First-principles data

crystal, symmetry, system, functional, remark, result
Al3Ti, I4/mmm, "0.2 at.% excess Al, D022 structure", r²SCAN + dilute-defect thermodynamics, this method missed its lab check on diffusion in compounds; uses lower magnetic states in which it wasn't relaxed, "total effective activation energy Q for diffusion perpendicular to the c axis by the Ti antisite/vacancy defect pair at 300 °C, sum of formation and migration terms 6.54 eV"
TiSi, Pnma, 0.2 at.% excess Si, r²SCAN + dilute-defect thermodynamics, this method missed its lab check on diffusion in compounds; a lower path may exist; uses lower magnetic states in which it wasn't relaxed, effective activation energy for diffusion along a via the Ti antisite-vacancy pair at 300 °C (formation + migration) 13.51 eV